| Crystal | Space group | Case | Functional | Result |
|---|---|---|---|---|
| orthorhombic Ru₅Mo₂W | Fmm2 | - | PBEsol | density of states N(E) averaged over approximately EF ± 0.4 eV 0.852 states/eV per atom |
| tetragonal HgAl₁₁NbTaTi₂ | P4/mmm | - | r²SCAN | density of states N(E) averaged over approximately EF ± 0.4 eV 0.399 states/eV per atom |
| V3Pd4 | P6/mmm | neutral V-on-Pd antisite (14-fold site), 28-atom cell | r2SCAN+SOC | density of states N(E) averaged over approximately EF ± 0.4 eV 0.873 states/eV per atom |
| hexagonal Sn₂CuCo | P6̄m2 | neutral vacancy on the Co sublattice, 32-site supercell | LDA | density of states N(E) averaged over approximately EF ± 0.4 eV 0.709 states/eV per atom |
| tetragonal Ga₅RuSc | P4/mmm | neutral Ga-on-Sc antisite defect, 28-site supercell | r2SCAN+D3(BJ) | density of states N(E) averaged over approximately EF ± 0.4 eV 0.397 states/eV per atom |
| monoclinic Ru₃Sr₂O₈ | C2/m | neutral vacancy on the Ru sublattice (site 1 of 2), 26-site supercell | HSE06 | density of states N(E) averaged over approximately EF ± 0.4 eV 0.090 states/eV per atom; spin polarization near EF 98.36 %; total magnetic moment per cell 8 μB; largest atomic spin magnetic moment 1.869 μB |
| orthorhombic ordered MgSc₂Sn₁.₅Si₀.₅ | Amm2 | - | r²SCAN | density of states N(E) averaged over approximately EF ± 0.4 eV 0.427 states/eV per atom; ΔE_mix vs. P4/mbm MgSc₂Sn₂ and P4/mbm MgSc₂Si₂ 23.29 meV per atom |
| orthorhombic Sn₄CoSc | Fmmm | Rh on the Co site, site fraction 1/4 | HSE12s | density of states N(E) averaged over approximately EF ± 0.4 eV 0.365 states/eV per atom |
| tetragonal PtIr₉W₂ | P4/mmm | neutral vacancy on the Ir sublattice (site 1 of 4), 48-site supercell | HISS | density of states N(E) averaged over approximately EF ± 0.4 eV 0.414 states/eV per atom |
| hexagonal AgMg₃Ca₂ | P6₃/mmc | - | vdW-DF3-opt2 | density of states N(E) averaged over approximately EF ± 0.4 eV 0.633 states/eV per atom |
| Zr3AlC2 MAX phase | P63/mmc | Mo substituting for Al, 1 in 6 | HSE06 | density of states N(E) averaged over approximately EF ± 0.4 eV 0.265 states/eV per atom |
| tetragonal ordered SnSi₁.₅Ge₁.₅C | I4̄m2 | Pb on the Si site (next to 4 C), site fraction 1/15 | r²SCAN | density of states N(E) averaged over approximately EF ± 0.4 eV 0.144 states/eV per atom |
| orthorhombic AgYMg₂ | Cmcm | - | HISS | density of states N(E) averaged over approximately EF ± 0.4 eV 0.488 states/eV per atom |
| trigonal In₃NiY₃Si₂ | P31m | neutral vacancy on the Y sublattice, 27-site supercell | r²SCAN | density of states N(E) averaged over approximately EF ± 0.4 eV 0.414 states/eV per atom |
| triclinic Y₆As₂Sb₃Bi | P1̄ | - | r²SCAN | density of states N(E) averaged over approximately EF ± 0.4 eV 0.117 states/eV per atom |
| hexagonal Fe₆Ge₂P | P6̄2m | neutral vacancy on the Fe sublattice (13-fold site), 27-site supercell | HISS | density of states N(E) averaged over approximately EF ± 0.4 eV 0.280 states/eV per atom; spin polarization near EF -1.76 %; total magnetic moment per cell 42.77 μB; largest atomic spin magnetic moment 3.058 μB |